Mg7TiH16 (Fm-3m), neutral Ti self-interstitial, 24-atom supercell, referenced to the pure elements by r2SCAN → defect formation energy 1.4 eV
InGa4Te7 (Pmn21), neutral Ga on the Te site (site 4 of 4), 24-atom supercell, referenced to the pure elements by PBEsol → defect formation energy 0.7 eV
Sr2NiCu3Si2 (P3m1), neutral Si on the Cu site (site 1 of 3), 32-atom supercell, referenced to the pure elements by HSE06 (remark: doubtful: it includes the strain energy of another functional's geometry) → defect formation energy 0.3 eV
TiNi9Sb2 (P4/mmm), neutral Sb on the Ti site, 48-atom supercell, referenced to the pure elements by r2SCAN → defect formation energy 1.6 eV
BaMgAu2Ga (I-4m2), neutral Mg on the Au site, 25-atom supercell, referenced to the pure elements by PET-OMAD-S (machine-learned potential) → defect formation energy 1.3 eV
Ni2InSn (Pmm2), neutral Sn on the In site (next to 1 In, 6 Ni and 2 Sn), 24-atom supercell, referenced to the pure elements by optB86b-vdW (remark: doubtful: it includes the strain energy of another functional's geometry) → defect formation energy -0.1 eV
ordered Mg0.125Zn0.875S0.625Se0.375 (Cm), neutral vacancy on the S sublattice (site 5 of 5), 32-atom supercell, referenced to the pure elements by r2SCAN → defect formation energy 4.2 eV
ordered PtS0.8Se1.2 (P-3m1), neutral vacancy on the S sublattice (site 2 of 2), 45-atom supercell, referenced to the pure elements by rVV10 → defect formation energy 1.8 eV
NaYO2 (C2/c), neutral vacancy on the O sublattice (6-fold site), 32-atom supercell, referenced to the pure elements by r2SCAN+rVV10 → defect formation energy 7.2 eV
Zr2Ti5NiSi8 (Pm), neutral vacancy on the Si sublattice (site 3 of 8), 32-atom supercell, referenced to the pure elements by r2SCAN+rVV10 (remark: doubtful: it includes the strain energy of another functional's geometry) → defect formation energy 1.8 eV
Ni4CuIn (F-43m), neutral In on the Ni site, 24-atom supercell, referenced to the pure elements by PBEsol (remark: not the ground state; doubtful) → defect formation energy 1.0 eV
K2Ag2TiSe4 (C222), neutral Se on the Ag site (site 2 of 2), 36-atom supercell, referenced to the pure elements by r2SCAN+rVV10 (remark: doubtful: it includes the strain energy of another functional's geometry) → defect formation energy 1.9 eV
ordered YIr2Ge0.5Si1.5 (P-4m2), neutral B interstitial defect, 30-atom supercell, referenced to the pure elements by OFR2 (remark: doubtful: it includes the strain energy of another functional's geometry) → defect formation energy 1.2 eV
SnGe5 (Pmm2), neutral Ge vacancy (site 7 of 7), 24-atom cell, Sn-rich by PET-OMat-S (machine-learned potential) → defect formation energy 2.0 eV
Mn2Fe2Co (I4/mmm), neutral B interstitial defect, 25-atom supercell, referenced to the pure elements by PBEsol (remark: doubtful: the cells may be in different spin or electronic states, so their differences needn't come from the stated change) → defect formation energy 0.9 eV
MgZn2-type ScTc2, neutral vacancy on the Tc sublattice (6-fold site), supercell size: 36 atoms, chemical potential limit: Sc-rich by r2SCAN → defect formation energy 2.3 eV
BeAs2 (P21/c), neutral vacancy on the As sublattice (site 1 of 4), supercell size: 48 atoms, chemical potential limit: As-rich by r2SCAN+rVV10 (remark: doubtful: it includes the strain energy of another functional's geometry) → defect formation energy 3.1 eV
PtPd3Au2 (P4/mmm), neutral Pt on the Au site, 24-atom supercell, referenced to the pure elements by PBEsol → defect formation energy 0.2 eV
Mo2IrRh5 (Amm2), neutral vacancy on the Rh sublattice (site 3 of 3), 32-atom supercell, referenced to the pure elements by SOGGA (remark: doubtful: it includes the strain energy of another functional's geometry) → defect formation energy 3.0 eV
ScV2Ga4 (I4/mmm), neutral Ga on the vanadium site, 28-atom supercell, referenced to the pure elements by PBEsol → defect formation energy 1.1 eV
ordered Ge0.125Si0.875 (Pmn21), neutral vacancy on the Ge sublattice, supercell size: 32 atoms, chemical potential limit: Si-rich by r2SCAN → defect formation energy 3.5 eV
Zr6IrSb2 (P31m), neutral Zr self-interstitial, 27-atom supercell, referenced to the pure elements by r2SCAN+SOC (remark: doubtful: it includes the strain energy of another functional's geometry) → defect formation energy 5.0 eV
LiGaI4 (I-4), neutral vacancy on the Ga sublattice, 48-atom supercell, referenced to the pure elements by PBEsol → defect formation energy 3.5 eV
BaCuN (P42/mmc), neutral vacancy on the Cu sublattice, 24-atom supercell, referenced to the pure elements by PBEsol → defect formation energy 1.1 eV